Computed values

CrMgRbF6 in P312 was studied in PBEsol+DMFT, where its maximum long-time d-shell magnetic moment in the paramagnetic phase equals 2.930 μB and its highest instantaneous on-site magnetic moment of the d electrons equals 3.012 μB.
OsCoV2 in P4/mmm was studied in PBEsol+DMFT, where its maximum long-time d-shell magnetic moment in the paramagnetic phase equals 0.996 μB and its highest instantaneous on-site magnetic moment of the d electrons equals 1.862 μB.